{"compound": "clean (110) facet of W", "system": "reaction Hf(NMe2)4 → C8H23HfN4* + H* (by C-H scission; Hf(NMe2)4 = tetrakis(dimethylamido)hafnium) at a full inhibitor layer of (dimethylamino)dimethyl(octyl)silane (bound by SiMe2(nOct)(NMe2) → SiC11H26N* + CH3*; 1.3 per nm²), lateral cell area: 1.48 nm²", "method": "rev-vdW-DF2//r2SCAN+rVV10", "remark": "not checked against measurements", "transition-state energy referenced to the reactants at infinite separation [eV]": 0.40, "shift of the transition-state energy by the inhibitor, inhibited less uninhibited surface, each at its best site [eV]": 3.44}
{"compound": "a-HfO2 (6.7 OH/nm²)", "system": "reaction O-H* + Hf(NMe2)4 → O-Hf(NMe2)3* + HNMe2 (Hf(NMe2)4 = tetrakis(dimethylamido)hafnium) at a full inhibitor layer of hexanethiol (bound by HexSH + OH* → C6H13S* + H2O; 4.2 per nm²), less one molecule per cell,, lateral cell area: 1.19 nm²", "method": "optB88-vdW//r2SCAN+rVV10", "remark": "not checked against measurements; one patch of a glass that a learned potential made; the top may be a constrained point on the way into the layer", "transition-state energy referenced to the reactants at infinite separation [eV]": 0.27, "shift of the transition-state energy by the inhibitor, inhibited less uninhibited surface, each at its best site [eV]": 2.29}
{"compound": "bare Cu(111)", "system": "reaction Cu-[C4H11Si]* + HfCl4 → Cu-HfCl3* + [C4H11Si]Cl at a full inhibitor layer of butylsilane (bound by SiH3(nBu) → SiC4H11* + ½ H2; 6.1 per nm²), less one molecule per cell,, 1.48 nm² cell", "method": "optB88-vdW//r2SCAN+rVV10", "remark": "not checked against measurements; from a constrained structure, not a true saddle", "transition-state energy referenced to the reactants at infinite separation [eV]": 1.96, "surface reaction barrier starting from the adsorbed state [eV]": 2.60}
{"compound": "bare (100) face of TiN", "system": "reaction [C6H6N]* + GaMe3 → Me* + [C6H6N]GaMe2 (GaMe3 = trimethylgallium) at a full inhibitor layer of aniline (bound by aniline → C6H6N* + ½ H2; 4.5 per nm²), less one molecule per cell,, lateral cell area: 1.78 nm²", "method": "rev-vdW-DF2//r2SCAN+rVV10", "remark": "not checked against measurements", "transition-state energy referenced to the reactants at infinite separation [eV]": 0.29, "surface reaction barrier starting from the adsorbed state [eV]": 0.96, "reaction energy with the products still adsorbed, referenced to the separated reactants [eV]": 0.25, "energy of the separated products relative to the separated reactants [eV]": 1.36}
{"compound": "a-SiO2 (4.1 OH/nm²)", "system": "reaction O-[C10H23Si]* + MoCl5 → O-MoCl4* + [C10H23Si]Cl at a full inhibitor layer of (dimethylamino)dimethyl(octyl)silane (bound by SiMe2(nOct)(NMe2) + H* → SiC10H23* + C2H7N; 2.8 per nm²), less one molecule per cell,, lateral cell area: 1.45 nm²", "method": "HSE06-D3(BJ)//r2SCAN+rVV10", "remark": "not checked against measurements; one patch of a glass that a learned potential made; the reference layer relaxed to a lower form; the slab has a lower form", "transition-state energy referenced to the reactants at infinite separation [eV]": 2.25, "surface reaction barrier starting from the adsorbed state [eV]": 3.00, "reaction energy with the products still adsorbed, referenced to the separated reactants [eV]": 0.70, "energy of the separated products relative to the separated reactants [eV]": 0.62}
{"compound": "clean (0001) facet of Ru", "system": "reaction Hf(NMe2)4 → Hf(NMe2)3* + NMe2* (Hf(NMe2)4 = tetrakis(dimethylamido)hafnium) at a full inhibitor layer of phenol (bound by phenol → C6H5O* + ½ H2; 2.5 per nm²), less one molecule per cell,, lateral cell area: 1.57 nm²", "method": "rev-vdW-DF2//r2SCAN+rVV10", "remark": "not checked against measurements; the inhibitors move aside, over an unknown barrier", "transition-state energy referenced to the reactants at infinite separation [eV]": 0.02, "surface reaction barrier starting from the adsorbed state [eV]": 0.93, "shift of the transition-state energy by the inhibitor, inhibited less uninhibited surface, each at its best site [eV]": 2.58, "reaction energy with the products still adsorbed, referenced to the separated reactants [eV]": -2.01}